DFT results

1. Ba3ZrSn2O9 (Cmmm), -0.75% biaxial strain in the (001) plane: SevenNet-0 (machine-learned potential) strain energy per atom 1.547 meV per atom, avg. in-plane stress (+ = tension) -2.244 GPa
2. 6H-silicon carbide, (0001) in-plane biaxial strain of +1%: Tersoff (force field) strain energy per atom 3.752 meV per atom, avg. in-plane stress (+ = tension) 5.846 GPa
3. indium fluoride (InF<sub>3</sub>) (Pm-3m), (110) in-plane biaxial strain of -2%: DFT (LDA) strain energy per atom 6.968 meV per atom, avg. in-plane stress (+ = tension) -3.305 GPa
4. Fe<sub>3</sub>Co<sub>2</sub> (Fmmm), (001) in-plane biaxial strain of +2.25%: EAM (force field) strain energy per atom 11.58 meV per atom, avg. in-plane stress (+ = tension) 6.818 GPa
5. ZrCo<sub>2</sub> (Fd-3m), (001) in-plane biaxial strain of +1.5%: PET-OMat-S (machine-learned potential) strain energy per atom 4.304 meV per atom, avg. in-plane stress (+ = tension) 3.232 GPa
6. InAlSb2 (P-4m2), -1.5% biaxial strain in the (001) plane: MACE-MPA-0 (machine-learned potential) strain energy per atom 2.588 meV per atom, avg. in-plane stress (+ = tension) -0.852 GPa
7. ZB indium phosphide, uniaxial strain ε = +2.4% along [001]: PET-OMat-S+D3(BJ) (machine-learned potential) strain energy per atom 2.598 meV per atom, uniaxial stress σ (positive in tension) 1.372 GPa
8. KCd<sub>4</sub>P<sub>3</sub> (R-3m), (0001) in-plane biaxial strain of +3%: PET-OMAD-S (machine-learned potential) strain energy per atom 13.74 meV per atom, avg. in-plane stress (+ = tension) 2.941 GPa
9. GaAl<sub>3</sub>P<sub>3</sub>As (Cm), (001) in-plane biaxial strain of +1%: GFN1-xTB (tight binding) strain energy per atom 1.570 meV per atom, avg. in-plane stress (+ = tension) 1.127 GPa
10. WMoS<sub>3</sub>Se (Cm), ε<sub>biax</sub> = -3% in the (100) plane, all other strains zero: PET-MAD-S 1.6+D3(BJ) (machine-learned potential) strain energy per atom 29.61 meV per atom, avg. in-plane stress (+ = tension) -8.801 GPa
11. lithium hafnate (Li<sub>2</sub>HfO<sub>3</sub>) (C2/m), ε<sub>biax</sub> = +3% in the (001) plane, all other strains zero: DFT-PBE strain energy per atom 19.06 meV per atom, avg. in-plane stress (+ = tension) 8.547 GPa
12. CdZnSSe (P3m1), +2% biaxial strain in the (0001) plane: DFT-PBE strain energy per atom 5.202 meV per atom, avg. in-plane stress (+ = tension) 1.751 GPa
13. ScInGa<sub>2</sub>O<sub>6</sub> (R3), ε<sub>biax</sub> = +1.5% in the (0001) plane, all other strains zero: DFT-PBE strain energy per atom 6.450 meV per atom, avg. in-plane stress (+ = tension) 6.299 GPa
14. perovskite barium zirconium sulfide (Pnma), ε<sub>biax</sub> = +3% in the (100) plane, all other strains zero: PET-OMAD-S (machine-learned potential) strain energy per atom 15.79 meV per atom, avg. in-plane stress (+ = tension) 3.339 GPa
15. ordered GaP<sub>0.5</sub>As<sub>0.5</sub> (P3m1), ε<sub>biax</sub> = -3% in the (10-10) plane, all other strains zero: PET-OMat-S (machine-learned potential) strain energy per atom 21.97 meV per atom, avg. in-plane stress (+ = tension) -5.613 GPa
16. yavapaiite-type BaSnP<sub>2</sub>O<sub>8</sub>, uniaxial strain ε = +0.8% along [001]: DFT-PBE strain energy per atom 0.304 meV per atom, uniaxial stress σ (positive in tension) 0.822 GPa